Simulation summary

monoclinic ordered Cs0.4Na0.6Br [C2/m] by WC (remark: doubtful) → hole effective mass mh* harmonically averaged over directions 1.545 m0
monoclinic CuSn2GaO4 [C2/m] by mBEEF → hole effective mass mh* harmonically averaged over directions 1.071 m0
monoclinic ordered Sc0.5Ga0.25Al0.25N [C2/m] by EV93 → hole effective mass mh* harmonically averaged over directions 0.611 m0
tetragonal MgAc2O4 [I4/mmm] by LDA → hole effective mass mh* harmonically averaged over directions 1.482 m0